PBEsol predicts that Ti₅HfC₃N₃ in Cm has a density of states within about 0.4 eV of the Fermi level of 0.299 states/eV per atom.